compound  case  theory  remark  result
porous organosilica glass (SiCOH) with Me/Si = 2/3 (simulation cell: Si27C18O45H54)  reaction Si-O + NH3 → Si-NH2 + H-O of one molecule with one Si-O bond, representative scissile bond of 1.62 Å, attacked Si center bearing 3 O and 1 C, departing O 2-fold coordinated by Si with a bond angle of 152°  r2SCAN+rVV10  barely checked against measurements; the glass is a bond-switching model; probably about 0.2 eV too low, to judge by coupled cluster on molecules  transition-state energy (relative to the free gas and the empty glass) 1.54 eV; activation barrier (from the molecule's lowest state beside the bond) 1.92 eV
the (30-37)[1-210] symmetric tilt grain boundary in hcp Ru  -  GGA-PBEsol  the same calculation in r2SCAN missed its lab check  grain boundary energy 1.659 J/m²
elementary step CH3C(C)CH2* + * → CH3C(C)CH* + H* on Rh(111)  -  r2SCAN+rVV10//rev-vdW-DF2  the same calculation in rev-vdW-DF2 missed its lab check; the slab's lower magnetic state isn't used  activation barrier from the adsorbed reactant 0.47 eV
amorphous SiO2 surface with an OH density of 4.1 nm⁻²  MoCl5 adsorbed on a full inhibitor layer of dichlorodimethylsilane (bound by SiMe2Cl2 + H* → SiC2H6Cl* + HCl; 2.8 per nm²), A = 1.45 nm² per cell  HSE06-D3(BJ)//r2SCAN+rVV10  not checked against measurements; one patch of a glass that a learned potential made; the slab has a lower form  molecular adsorption energy (negative if bound) -0.65 eV
H interstitial in amorphous In-Ga-Zn-O (In:Ga:Zn = 1:3:6)  averaged over O sites coordinated by 3 Ga  r²SCAN  a learned potential made the glass; not checked against measurements  energy relative to the average O site (charge +1) 0.38 eV
migration of O along a Σ3 [1-10](111) symmetric tilt grain boundary in fcc-Cu  -  RPBE  the same calculation in r2SCAN missed its lab check  energy of the substitutional O above the most stable state of O there 0.27 eV; energy of the interstitial O above the most stable state of O there 0.00 eV
H at the Cu(111)/α-quartz SiO2(0001) coincidence interface with O-terminated SiO2  1 solute per 0.66 nm², 4:1 surface unit cell match, twist angle 0°, SiO2 strain 2.8% and 2.8%  RPBE  not checked against measurements; an idealized interface, with no sites tried inside the SiO2  segregation energy from an interstitial site in bulk Cu (negative if bound) (most stable site) -1.19 eV
gaseous AgO⁻  triplet, anion of: silver monoxide  ωB97X-D3(BJ)  -  Ag-O distance 2.118 Å
C-substituted Si3Ge (P-4m2, 6.25% of Ge atoms replaced, dopant density 7.5×10²⁰ cm⁻³)  ordered alloy phase, periodic dopants in the neutral charge state, undoped r2SCAN lattice vectors, spin-orbit effects omitted  LAK on r2SCAN geometries  not checked against measurements  number of free carriers per dopant in the host's bands 0.00
hafnium-alloyed rutile TiO2 containing 1 Hf in place of Ti per 8 formula units  epitaxial (110) film, +2% misfit strain, C2/m phase, ideal rutile frame with a ≤ b  r2SCAN+rVV10  not checked against measurements; for one orientation of the dopants; its symmetry isn't settled  lattice constant a 4.643 Å; lattice constant b 4.643 Å; lattice constant c 3.046 Å; volume per formula unit 32.81 Å³; largest deviation of a cell angle from 90° 2.3 degrees
the reaction CCCCC* → CCC* + C2* on Al-terminated RuAl(100)  -  rev-vdW-DF2  not checked against measurements  reaction energy (each species adsorbed separately) 0.95 eV
4H-silicon carbide  pair made of interstitial F and a substitutional vanadium impurity at the Si site, 4H polytype, charge +2, Cs symmetry, atom: the defect's F, with 1 C and 1 V as neighbours  HSE06 at r2SCAN's lattice  -  single-atom (Einstein) wavenumber (stiffest axis, with all other atoms held) 782 cm-1